First-principles data

| Crystal | Space group | Case | Theory | Remark | Result | measured |
|---|---|---|---|---|---|---|
| trigonal Ba2CN2F2 | P-3m1 | - | GGA-PBEsol | - | average volume per atom 19.6 Å³ per atom | - |
| trigonal ordered Zn0.625Hg0.375S | P3m1 | - | r²SCAN | - | effective mass of electrons 0.14 m_0 | - |
| orthorhombic LaLuCo2Si2 | Imma | uniaxial [100] strain of +1.2% | PBEsol+DMFT | - | maximum PM-phase persistent d-shell moment 0.150 Bohr magnetons; largest instantaneous d-electron local moment 1.390 Bohr magnetons; QP mass enhancement 1.164 | - |
| MoSi2-type Au2Al | I4/mmm | +1% isotropic strain within the (001) plane | GGA-PBEsol | without LO-TO splitting | highest optical phonon frequency at Γ 193 1/cm | - |
| tetragonal Ca3STe2 | I4/mmm | - | PET-MAD-S 1.6 (machine-learned potential) | - | bulk elastic modulus 43 GPa | - |
| tetragonal FePtNi | I4mm | +0.8% isotropic strain within the (110) plane | MS1 | - | N(E) within ~0.2 eV of EF 0.607 states/eV per atom; average Fermi velocity 5.174 10⁵ m/s; spin polarization near EF -41.39 %; largest single-site spin moment (m_max) 3.060 Bohr magnetons; E(ε) − E(0) 1.200 meV atom⁻¹; average in-plane stress (tensile positive) 1.964 GPa | - |
| Cs2Pb2BrCl5 | Cm | - | HSE | - | average volume per atom 35.9 Å³ per atom | - |
| orthorhombic CCl2F2 | Fdd2 | P = 1.5 GPa | rVV10 | - | average volume per atom 17.1 Å³ per atom | - |
| MgHg3Te4 | R3m | - | r²SCAN | - | density 6.728 g/cc; mean nearest-neighbour distance 2.829 angstrom; unit cell dimension a 4.638 angstrom; mean Mg-site bond distance (CN = 4) 2.807 angstrom | - |
| rhombohedral RbIrS2 | R-3m | - | SOGGA | - | bulk elastic modulus 79 GPa | - |
| hexagonal Ni3Sb | P63/mmc | - | HSE | - | N(E) within ~0.4 eV of EF 0.454 states/eV per atom; highest zone-center phonon frequency of the computed cell 257.3 1/cm | - |
| cubic Hf3RuCN3 | Pm-3m | lattice fixed to that of Hf3ZrCN3 | WC | - | net magnetic moment μ 0.00 μ_B/atom | - |
| Ta3Au2 | I4/mmm | - | EAM (force field) | doubtful: it relaxed to a cell whose proportions differ from the given one's by over 8%; without LO-TO splitting | highest optical phonon frequency at Γ 139 1/cm | - |
| zinc-blende InN | - | uniaxial [110] strain of -1% | HSEsol | - | calculated band-gap energy 0.39 eV | unstrained InN (zincblende, F-43m): band gap 0.61 eV (direct) |
| TaNbW2 | Fm-3m | - | HISS | without LO-TO splitting | highest optical phonon frequency at Γ 241 1/cm | - |
| orthorhombic RbAgGaF5 | Pmmm | lattice fixed to that of RbKGaF5 | GGA-PBEsol | without LO-TO splitting | highest optical phonon frequency at Γ 500 1/cm | - |
| tetragonal TiGeAs | P4/nmm | - | rSCAN | - | average volume per atom 16.6 Å³ per atom | - |
| monoclinic BaAgPSe3 | P21/m | - | r²SCAN | - | formation energy per atom -0.75 eV/atom | - |
| InAl3BP5 | R3m | - | PET-OMat-S (machine-learned potential) | - | average volume per atom 20.1 Å³ per atom | - |
| cubic Ca2AlTaO6 | Fm-3m | - | DD-r2SCANH | - | calculated direct band gap 6.275 eV | - |
| Cu2ZrP2 | P-3m1 | - | LAK | - | N(E) within ~0.2 eV of EF 0.114 states/eV per atom | - |
| tetragonal ordered CsNaSe0.5Te0.5 | P4mm | - | r²SCAN | - | unit cell dimension a 5.156 angstrom; unit-cell parameter c 8.376 angstrom; density 3.865 g/cc; mean nearest-neighbour distance 3.270 angstrom | - |
| rhombohedral Sr2PtNi3 | R-3m | - | SCAN+rVV10 | - | N(E) within ~0.2 eV of EF 0.860 states/eV per atom | - |
| Cu6MgAl | P-6m2 | on the lattice of Cu6ZnAl | GGA-PBEsol | - | room-temperature resistivity 4.4 micro-ohm cm | - |